We ran rev-vdW-DF2 on an ordered monolayer of the carboxylic acid C12H24O2 (R-COOH → RCOO* + H*, R = undecyl, H* on a surface anion) on bare GaN(10-10) surface (Γ = 3.04 molecules nm⁻², 1/cell) (remark: this kind of calculation missed its lab check; such tilts were far too large) and found that its tilt angle of the tails relative to the surface normal is 55 °.

When the sublimation Nb2(OiPr)8(OMe)2(s) → Nb2(OiPr)8(OMe)2(g) (hypothetical molecular solid isotypic with the tantalum analogue, P-1, Z(primitive) = 1) is calculated with PBE0-D4//rev-vdW-DF2 (remark: the same calculation in rev-vdW-DF2 missed its lab check on differences between like compounds), the vibrationless sublimation energy Δ_subE at 0 K is 120.7 kJ/mol, the enthalpy change on sublimation at 298 K is 118.4 kJ/mol and the dispersion component (D4) of the static energy of sublimation is 147.5 kJ/mol.

When an O atom (bonded to C and Ti) of intact adsorbed Ti(OMe)4 on bare α-Al2O3(0001) (coverage 0.73 per nm²) is calculated with PBEsol ΔSCF on r2SCAN+rVV10 geometries (remark: its lab check passed, but had no case like this), the O 1s BE (vs. E_vac of the adsorbate-free surface, one-point calibration to experiment) is 536.56 eV and the O 1s core-level shift with respect to the substrate line is 1.10 eV.

When an O atom (bonded to 1 Ga and 3 Zn; 3.23 Å from the defect) at interstitial H (charge +1; as a hydroxyl; nearest metals Zn at 2.4 Å, Ga at 2.5 Å, Zn at 2.6 Å, Zn at 2.6 Å and Zn at 2.8 Å) in a-Ga-Zn-O (cation ratio Ga:Zn = 1:5) is calculated with HSE06 on r2SCAN geometries (remark: such values missed their lab check; a learned potential made the glass; includes a lasting rearrangement of the glass), the electric quadrupole coupling constant C_Q of the O-17 nucleus is 2.48 MHz.